Computed values

Rb4PtPd (space group R-3m, rhombohedral); PET-OMat-S (machine-learned potential); ΔH_f 0.07 eV per atom
LiNbO2S (space group Cc, monoclinic); RPBE (remark: doubtful: it includes the strain energy of another functional's geometry); ΔH_f -1.80 eV per atom
Na2FCl (space group P4/mmm, tetragonal); GGA-PBE (remark: doubtful: it includes the strain energy of another functional's geometry); ΔH_f -2.15 eV per atom
Nb2CO (space group R-3m, rhombohedral); DFT-LDA (remark: doubtful: it includes the strain energy of another functional's geometry); ΔH_f -1.41 eV per atom